{"formula": "P21/c ZrO₂ with 12.5% of the cations replaced by Gd, charge-balanced by O vacancies at 3.12% site concentration", "case": "film constrained in plane to the (001) net of the polar phase, biaxially strained by -2%, own lowest-energy orientation, alloy modeled by one Zr₂₈Gd₄O₆₂ SQS", "xc": "r2SCAN+rVV10", "mean Bader charge on Gd atoms [e]": 2.19, "mean Bader charge on Zr atoms [e]": 2.67, "mean Bader charge on O atoms [e]": -1.35}